Computed values

Compound	Symmetry	Functional	Polycrystalline shear modulus in the Voigt-Reuss-Hill approximation [GPa]	Young's modulus (Voigt–Reuss–Hill average) [GPa]	C11 [GPa]	C12 [GPa]	C13 [GPa]	C33 [GPa]
BaScZn2Ge2	P-3m1	MACE-MPA-0 (machine-learned potential)	32.00	79.72	107.4	29.70	36.17	63.30